DFT results

| Formula | Space group | Case | Method | Remark | Surface energy σ [J m-2] |
|---|---|---|---|---|---|
| InGeI₃(110) surface | Cmcm | thickness t = 8.3 Å | vdW-DF3-opt1 | doubtful: it includes the strain energy of another functional's geometry | 0.24 |
| LaPdAuAg | R3m | (11-20) surface, 11.5 Å film | GGA-PBEsol | - | 1.10 |
| Ge₂STe(100) surface | P2₁/m | thickness t = 11.5 Å | MACE-MPA-0 (machine-learned potential) | doubtful: the cells may differ in a second way, such as a distortion that only some of them made, so their differences needn't come from the stated change | 0.04 |
| La₃Co₂Ga₃(010) surface | C2/m | thickness t = 10.9 Å | r²SCAN | - | 1.35 |